Calculated properties

formula & case & method & remark & reaction energy without zero-point or thermal corrections [eV] & ΔG_rxn (200 °C, each gas at 1 bar) [eV] & ΔG_rxn (300 °C, each gas at 1 bar) [eV] & ΔG_rxn (400 °C, each gas at 1 bar) [eV] \\
\hline
reaction Ir(hfac)(CO)2(g) + 1/4 B2H6(g) → Ir(s) + 1/2 BH2OC(CF3)(CHC(CF3)(O))(g) + 1/2 Hhfac(g) + 2 CO(g) & Hhfac: hexafluoroacetylacetone (enol), hfac: hexafluoroacetylacetonate & r²SCAN+rVV10//rev-vdW-DF2 & this method missed its lab check, putting depositions too far uphill & 0.93 & -0.42 & -0.68 & -0.94 \\
reaction Cu(hfac)(vtms)(g) + 18/5 H2O(g) → Cu(s) + vtms(g) + 14/5 CO2(g) + 11/10 C2H2(g) + 6 HF(g) & hfac: hexafluoroacetylacetonate, vtms: vinyltrimethylsilane, SiC5H12 & RPBE//rev-vdW-DF2 & this method missed its lab check, putting depositions too far uphill & -0.80 & -5.74 & -6.68 & -7.63 \\
the reaction Pt(CH3)3Cp(g) + 8 N2H4(g) → Pt(s) + 8 HCN(g) + 7 H2(g) + 8 NH3(g) & - & RPBE//rev-vdW-DF2 & this method missed its lab check, putting depositions too far uphill & -0.58 & -12.22 & -14.17 & -16.15 \\
reaction 3 WOF4(g) + 3/2 CH3CH(CH3)OH(g) → W(s) + 2 WF6(g) + 9/2 CO(g) + 6 H2(g) & - & r²SCAN+rVV10//rev-vdW-DF2 & this method missed its lab check, putting depositions too far uphill & 10.65 & 4.30 & 3.27 & 2.24 \\